Calculated properties

Compound  Symmetry  Functional  Result
Al1 Ba1 O1 Ti2  P4/nmm  r²SCAN, for its lowest face  E_surf 0.22 J m⁻²; work function 2.41 eV
MgZr3N4  Pm-3m  r²SCAN, for its lowest face  E_surf 1.51 J m⁻²; work function 2.23 eV
ordered Ta₂W₉Sb₀.₅P₀.₅  P4mm  PBEsol, for its lowest face  E_surf 0.54 J m⁻²; work function 4.74 eV
C2 Mo1 Re3  P6̄m2  r²SCAN, for its lowest face  E_surf 3.51 J m⁻²; work function 4.93 eV
Ag1 Ca7 Cl4 Cu6 O12  Amm2  r²SCAN+rVV10, for its lowest face  E_surf 0.25 J m⁻²; work function 6.17 eV
Hf15 N28 Y12  R3̄m  r²SCAN, for its lowest face  E_surf 0.49 J m⁻²; work function 5.50 eV
Bi8 Cs1 W44 Zr8  P4/mmm  PBEsol, for its lowest face  E_surf 0.14 J m⁻²; work function 1.72 eV
B6 Ga1  C2/m  r²SCAN, for its lowest face  E_surf 0.63 J m⁻²; work function 4.60 eV
LiTaO2  P63/mmc  r²SCAN, for its lowest face  E_surf 1.16 J m⁻²; ionization potential of the surface 1.63 eV
Cs1 Mo2 Rb1 Sb3 Se3 Tc3 W1  P2₁/m  r²SCAN+rVV10, for its lowest face  E_surf 0.26 J m⁻²; ionization potential of the surface 3.26 eV
LiSi3As3  P63/m  r²SCAN+rVV10, for its lowest face  E_surf 0.26 J m⁻²; ionization potential of the surface 4.37 eV
O6 Os1 Tl2  P4₂/mnm  r²SCAN, for its lowest face  E_surf 0.25 J m⁻²; ionization potential of the surface 4.59 eV
Mg1 Ni1 O3  R3̄  r²SCAN+rVV10, for its lowest face  E_surf 1.21 J m⁻²; ionization potential of the surface 7.74 eV
Hf15N16  R-3m  r²SCAN+rVV10, for its lowest face  E_surf 0.34 J m⁻²; work function 6.17 eV
Hf2Ta2Cu2Ge2Si4SeS  P4mm  r²SCAN, for its lowest face  E_surf 0.26 J m⁻²; work function 4.77 eV
Hf8 P1 S7 Si8  P4mm  r²SCAN, for its lowest face  E_surf 0.45 J m⁻²; work function 4.87 eV
Pt4 Sr1 Th1  F4̄3m  r²SCAN, for its lowest face  E_surf 1.00 J m⁻²; work function 2.88 eV
Bi1 Ga1 Sn2  I4̄2d  r²SCAN+rVV10, for its lowest face  E_surf 0.56 J m⁻²; work function 4.12 eV
Mo1 Ta1 Te4  Pmn2₁  r²SCAN+D4, for its lowest face  E_surf 0.19 J m⁻²; work function 5.04 eV
Ag2 Ca2 Nd1  P4/mbm  r²SCAN, for its lowest face  E_surf 0.75 J m⁻²; work function 3.11 eV
Li1 N3 Ta2  P3₁12  r²SCAN, for its lowest face  E_surf 1.30 J m⁻²; work function 2.92 eV
CaMnGeO4  Pnma  r²SCAN+U, for its lowest face  E_surf 0.71 J m⁻²; ionization potential of the surface 5.13 eV
Cr4 La11 N20 Th1  C2  r²SCAN, for its lowest face  E_surf 1.17 J m⁻²; work function 1.42 eV
TaV2Sn2C2  P-3m1  PBEsol, for its lowest face  E_surf 0.39 J m⁻²; work function 4.91 eV